Simulation summary

Task: estimate the PBEsol result for tetragonal Co4NiSi10 (space group I4/mmm).
Answer: elastic constant C33 262.7 GPa, elastic constant C44 105.7 GPa and Voigt-Reuss-Hill Poisson ratio ν_VRH 0.314

Q: What does r2SCAN give for the tetragonal SrCo2Ga2 (100) surface (space group P4/nmm) (thickness t = 4.2 Å)?
A: The N(E) within ~0.2 eV of EF is 0.549 states/eV per atom, the spin polarisation near the Fermi level is -5.73 % and the largest single-site spin moment (m_max) is 1.763 μB.

Q: What does PBEsol give for the (11-20) surface of InGa4P5 (space group R3m) (7.8 Å film)?
A: The E_vac − E_CBM is 4.17 eV.

Task: estimate the r2SCAN result for tetragonal RhPdBi4 (space group P4/mmm).
Answer: a-axis length 4.763 Å, c 6.763 Å, crystal density 11.31 g/cm3, average nearest-neighbor distance ⟨dNN⟩ 2.905 Å and shortest interatomic contact 2.897 Å

Task: estimate the r2SCAN result for monoclinic Ca2Co4Ga5Ge (space group Cm) (close dopant pair).
Answer: N(E) within ~0.4 eV of EF 0.598 states/eV per atom and pair interaction energy (negative = attractive) -0.098 eV

Task: estimate the r2SCAN result for a neutral cadmium antisite on the aluminum site (site 1 of 2) in rhombohedral CdAl2SnO6 (space group R3) (40-atom simulation cell).
Answer: mean radial displacement of the defect's first coordination shell (positive outward) 0.215 Å and maximum atomic displacement in the host lattice 0.259 Å

Task: estimate the r2SCAN0 result for Ru substituting for Zn in Cu2ZnSnS4 (space group I-4) (1 in 5).
Answer: theoretical largest spacing between adjacent energy levels near the Fermi level 1.836 eV, theoretical gap between the highest occupied and lowest unoccupied levels 1.836 eV, total magnetization of the cell 2 μB and largest single-site spin moment (m_max) 1.376 μB

Q: What does HSE06 give for CuSn2As3 (space group Cc)?
A: The theoretical gap between the highest occupied and lowest unoccupied levels is 0.042 eV.

Task: estimate the HSEsol+SOC result for tetragonal NaBGeO4 (space group I-4).
Answer: theoretical lowest direct band-gap energy E_dir 6.773 eV

Q: What does r2SCAN+D3(BJ) give for NbS2 (space group Cmcm)?
A: The a-axis length is 3.332 Å, the b-axis length is 5.773 Å, the c is 11.95 Å, the crystal density is 4.536 g/cm3, the average nearest-neighbor distance ⟨dNN⟩ is 2.471 Å and the average nearest-neighbor distance around Nb (CN = 6) is 2.472 Å.
When NbS2 (phase not stated) is measured, the density is 4.4 g/cm³.

Task: estimate the r2SCAN result for the (11-20) surface of FeCo4Ni (space group P3m1) (7.4 Å film) (remark: doubtful: two programs disagree under PBEsol).
Answer: N(E) within ~0.2 eV of EF 0.758 states/eV per atom

Task: estimate the HSE12 result for Mo substituting for Ti in Mg2TiGa (space group P4/mmm) (1 in 8).
Answer: N(E) within ~0.4 eV of EF 0.330 states/eV per atom

Task: estimate the r2SCAN result for a neutral tantalum vacancy (site 3 of 3) in tetragonal Ta3TiVC5 (space group I4mm) (50-atom cell, chemical potentials of the pure elements).
Answer: defect formation enthalpy ΔHf 4.20 eV

Task: estimate the HSE06 result for a neutral mercury vacancy (site 2 of 3) in monoclinic CdHgTe2 (space group Pm) (24-atom cell, chemical potentials of the pure elements) (remark: doubtful: it includes the strain energy of another functional's geometry).
Answer: defect formation enthalpy ΔHf 2.55 eV

Q: What does r2SCAN give for orthorhombic Cs2PtCl2Br2 (space group Pmm2)?
A: The bulk modulus B is 11 GPa.

Task: estimate the PET-OMAD-S (machine-learned potential) result for orthorhombic TaMo3 (space group Immm).
Answer: G_VRH 84.41 GPa, VRH-averaged elastic modulus E 226.8 GPa, Voigt-Reuss-Hill Poisson ratio ν_VRH 0.344, polycrystalline longitudinal elastic wave velocity vl 5.364 km/s, shear sound speed (polycrystalline) 2.618 km/s and Debye temperature from elastic wave velocities 348.9 K

Task: estimate the PBEsol result for a neutral H vacancy (1-fold site) in Sr2H3B5O11 (space group C2) (42-atom cell) (remark: doubtful: the cell isn't fully relaxed).
Answer: theoretical largest spacing between adjacent energy levels near the Fermi level 5.034 eV and theoretical gap between the highest occupied and lowest unoccupied levels 0.474 eV

Task: estimate the r2SCAN+rVV10 result for a freestanding sheet of monoclinic Zr4SnSe10 (space group C2/m) (2L).
Answer: theoretical lowest direct band-gap energy E_dir 0.895 eV

Task: estimate the PBEsol result for Cd5InHg2Zn4S12 (space group P3m1) (middle pair) (remark: doubtful: the reference from which the result counts may be unsound).
Answer: pair interaction energy (negative = attractive) 0.084 eV

Q: What does r2SCAN give for monoclinic Y2Ag2MgGa2 (space group C2/m)?
A: The mean atomic volume is 21.2 A^3/atom.

Task: estimate the HSE06 result for tetragonal NbRuNiAl (space group I-4m2).
Answer: N(E) within ~0.4 eV of EF 0.241 states/eV per atom

Task: estimate the SevenNet-0 (machine-learned potential) result for a substitutional iron impurity at the silver site in trigonal silver aluminum sulfide (space group P3m1) (sublattice concentration 1/9).
Answer: substitutional energy 0.64 eV

Q: What does MS1 give for a freestanding sheet of orthorhombic palladium tetrafluoride (space group Cmce) (2L)?
A: The workfunction is 9.46 eV.

Q: What does r2SCAN give for Pd substituting for Rh in YbRh2Si2 (space group I4/mmm) (1 in 10) (remark: doubtful)?
A: The N(E) within ~0.4 eV of EF is 2.136 states/eV per atom.

Q: What does PET-MAD-S 1.6 (machine-learned potential) give for hexagonal Ba2Pt3Zn6 (space group P-62m)?
A: The G_VRH is 21.91 GPa, the VRH-averaged elastic modulus E is 58.25 GPa, the elastic constant C11 is 103.0 GPa, the elastic constant C12 is 49.61 GPa, the elastic constant C13 is 34.81 GPa and the elastic constant C33 is 77.45 GPa.

Q: What does r2SCAN+D4 give for the (11-20) surface of RbLaS2 (space group R-3m) (8.5 Å film)?
A: The E_vac − E_CBM is 1.59 eV.

Q: What does PBEsol give for the (010) surface of NaO3 (space group Imm2) (16.2 Å film)?
A: The workfunction is 5.38 eV.

Q: What does v2-sregTM give for the (101) surface of Co2Al3 (space group I4/mmm) (8.6 Å film)?
A: The theoretical band gap is 0.00 eV.

Q: What does N12-SX give for the monoclinic Ge2Si3 (001) surface (space group C2/c) (9.3 Å film with H-terminated surfaces)?
A: The E_vac − E_CBM is 3.01 eV.

Q: What does LDA give for a freestanding sheet of rhombohedral Te2Se (space group R3m) (2L)?
A: The orientationally averaged effective hole mass (harmonic average) is 0.532 m₀.

Q: What does PBEsol give for a neutral ruthenium vacancy (next to 8 Hf) in orthorhombic Hf3ZrRu4 (space group Pmmm) (32-atom cell, chemical potentials of the pure elements)?
A: The defect formation enthalpy ΔHf is 2.31 eV.

Task: estimate the EAM (force field) result for trigonal Co3AgCu2 (space group P3m1).
Answer: elastic constant C44 38.92 GPa, Voigt-Reuss-Hill Poisson ratio ν_VRH 0.358, polycrystalline longitudinal elastic wave velocity vl 4.686 km/s, shear sound speed (polycrystalline) 2.205 km/s and Debye temperature from elastic wave velocities 317.9 K